compound; space group; method; remark; result; lab value
TaMoO4; I41md, #109; r2SCAN+U; -; "gap slope with pressure -14.7 meV/GPa; calculated gap slope with log volume 3.45 eV; calculated least direct gap slope with log volume 0.97 eV; log moment slope with log volume 0.10; hydrostatic bulk modulus 234 GPa"; -
Na4Ni7(PO4)6; Cm, #8; r2SCAN+U; -; "gap slope with pressure -21.0 meV/GPa; calculated gap slope with log volume 1.79 eV; calculated least direct gap slope with log volume 1.89 eV; log moment slope with log volume 0.01; hydrostatic bulk modulus 85.4 GPa"; -
Ca5Te3O14; Cmce, #64; r2SCAN meta-GGA; -; "gap slope with pressure 43.6 meV/GPa; calculated gap slope with log volume -5.58 eV; calculated least direct gap slope with log volume -5.70 eV; hydrostatic bulk modulus 128 GPa"; -
Fe2(HPO3)F2; Pnma; r2SCAN+U; -; "gap slope with pressure -16.8 meV/GPa; calculated gap slope with log volume 1.25 eV; calculated least direct gap slope with log volume 1.25 eV; log moment slope with log volume 0.03; hydrostatic bulk modulus 74.5 GPa"; -
zinc tin phosphide; P-4m2, #115; r2SCAN meta-GGA; -; "gap slope with pressure 34.6 meV/GPa; calculated gap slope with log volume -2.58 eV; calculated least direct gap slope with log volume -4.32 eV; hydrostatic bulk modulus 74.6 GPa"; ZnSnP2 (chalcopyrite, I-42d): pressure slope of the gap 75 meV/GPa (300 K, absorption), bulk modulus 69.4 GPa (298 K)
Cu2InAlSeS3; P1, #1; r2SCAN meta-GGA; -; "gap slope with pressure 53.3 meV/GPa; calculated gap slope with log volume -4.08 eV; calculated least direct gap slope with log volume -4.08 eV; hydrostatic bulk modulus 76.4 GPa"; -
Bi3InS6; R3m, #160; r2SCAN+rVV10; -; "gap slope with pressure -137 meV/GPa; calculated gap slope with log volume 4.20 eV; calculated least direct gap slope with log volume 4.20 eV; hydrostatic bulk modulus 30.8 GPa"; -
SiSb; C2/m, #12; r2SCAN+rVV10; -; "gap slope with pressure -190 meV/GPa; calculated gap slope with log volume 3.55 eV; calculated least direct gap slope with log volume 4.44 eV; hydrostatic bulk modulus 18.6 GPa"; -
WMo2Te4Se2; P3m1; r2SCAN+rVV10; -; "gap slope with pressure 58.6 meV/GPa; calculated gap slope with log volume -1.84 eV; calculated least direct gap slope with log volume -1.84 eV; hydrostatic bulk modulus 31.4 GPa"; -
BaGdCl5; C2/c, #15; r2SCAN+rVV10; -; "gap slope with pressure 39.9 meV/GPa; calculated gap slope with log volume -1.78 eV; calculated least direct gap slope with log volume -1.87 eV; log moment slope with log volume 0.01; hydrostatic bulk modulus 44.6 GPa"; -
sodium metaborate; R-3c, #167; r2SCAN meta-GGA; -; "gap slope with pressure 90.0 meV/GPa; calculated gap slope with log volume -4.43 eV; calculated least direct gap slope with log volume -4.43 eV; hydrostatic bulk modulus 49.2 GPa"; -
Ba2SrSnS4; Imma, #74; r2SCAN+rVV10; -; "gap slope with pressure -107 meV/GPa; calculated gap slope with log volume 5.52 eV; calculated least direct gap slope with log volume 1.66 eV; hydrostatic bulk modulus 51.5 GPa"; -
C14H9ClN2O2; P21, #4; r2SCAN+rVV10; -; "gap slope with pressure -43.1 meV/GPa; calculated gap slope with log volume 0.49 eV; calculated least direct gap slope with log volume 0.41 eV; hydrostatic bulk modulus 11.3 GPa"; -
V(BF4)2; C2/m, #12; r2SCAN+U+rVV10; -; "gap slope with pressure -20.3 meV/GPa; calculated gap slope with log volume 0.31 eV; calculated least direct gap slope with log volume 0.24 eV; log moment slope with log volume 0.01; hydrostatic bulk modulus 15.5 GPa"; -
Sr2Ti4O9F2; C2/m, #12; r2SCAN meta-GGA; -; "gap slope with pressure -3.6 meV/GPa; calculated gap slope with log volume 0.44 eV; hydrostatic bulk modulus 124 GPa"; -
CsPrZnTe3; Cmcm, #63; r2SCAN+rVV10; 4f levels left out; "gap slope with pressure -115 meV/GPa; calculated gap slope with log volume 2.24 eV; calculated least direct gap slope with log volume 1.01 eV; hydrostatic bulk modulus 19.6 GPa"; -
cesium tetraiodomercurate; P21/m, #11; r2SCAN+rVV10; -; "gap slope with pressure -201 meV/GPa; calculated gap slope with log volume 2.12 eV; calculated least direct gap slope with log volume 2.12 eV; hydrostatic bulk modulus 10.6 GPa"; -
KIrZnH6; P312, #149; r2SCAN meta-GGA; -; "gap slope with pressure -35.4 meV/GPa; calculated gap slope with log volume 1.31 eV; calculated least direct gap slope with log volume -0.24 eV; hydrostatic bulk modulus 37.1 GPa"; -
monoclinic aluminum niobate; C2/m, #12; r2SCAN meta-GGA; -; "gap slope with pressure -0.3 meV/GPa; calculated gap slope with log volume 0.05 eV; calculated least direct gap slope with log volume -1.10 eV; hydrostatic bulk modulus 179 GPa"; -
Y6IrI10; P-1, #2; r2SCAN+rVV10; -; "gap slope with pressure -35.7 meV/GPa; calculated gap slope with log volume 0.75 eV; calculated least direct gap slope with log volume 0.78 eV; log moment slope with log volume 0.25; hydrostatic bulk modulus 21.1 GPa"; -
Ba5SrS6; C2/m, #12; r2SCAN+rVV10; -; "gap slope with pressure -33.5 meV/GPa; calculated gap slope with log volume 1.59 eV; calculated least direct gap slope with log volume 2.21 eV; hydrostatic bulk modulus 47.6 GPa"; -
C8H12Br2O; P-1, #2; r2SCAN+rVV10; -; "gap slope with pressure -16.1 meV/GPa; calculated gap slope with log volume 0.19 eV; calculated least direct gap slope with log volume 0.09 eV; hydrostatic bulk modulus 12.1 GPa"; -
rubidium phosphate; Pnma, #62; r2SCAN meta-GGA; -; "gap slope with pressure 128 meV/GPa; calculated gap slope with log volume -4.82 eV; calculated least direct gap slope with log volume -4.69 eV; hydrostatic bulk modulus 37.8 GPa"; -
C14H6K2O18Tb2; P-1; r2SCAN+rVV10; 4f levels left out; "gap slope with pressure -25.7 meV/GPa; calculated gap slope with log volume 0.88 eV; calculated least direct gap slope with log volume 0.87 eV; hydrostatic bulk modulus 34.1 GPa"; -